Simulation summary

cubic IrRhZnSi (iridium rhodium zinc silicide) (F-43m), (110)-oriented surface, 8.4 Å film by PBEsol -> workfunction 5.13 eV
tetragonal VWFe2 intermetallic (P4/mmm) by PET-OMat-S (machine-learned potential) -> formation energy per atom -0.02 eV atom⁻¹
rhombohedral hafnium indium carbide (Hf2InC) (R3m), (11-20)-oriented surface, 6.6 Å film by vdW-DF (remark: doubtful: it includes the strain energy of another functional's geometry) -> surface energy σ 2.06 J/m^2
tetragonal CaAg3In intermetallic (I4mm), (100)-oriented surface, 8.2 Å film by N12 -> workfunction 3.39 eV